First-principles data

PBEsol ΔSCF on HSE06 geometries predicts that a Si atom (bonded to 1 H at 1.48 Å and 3 C at 1.89 to 1.91 Å; 0.6 Å into the 4H-SiC from the interface at the Si face (0001) of 4H-SiC) in a stack of model 3 of SiO₂ on polar 4H-SiC surfaces (remark: atoms' shifts narrowly missed their lab check; one small model of the interface; the frozen core made Si's shifts 12% too large in test molecules) has a core-level Si 2p binding-energy shift (relative to the mean line inside the 4H-SiC) of -0.07 eV, an initial-state part of the Si 2p shift (relative to the mean line inside the 4H-SiC) of -0.31 eV and a final-state (screening) part of the Si 2p shift (relative to the mean line inside the 4H-SiC) of 0.24 eV.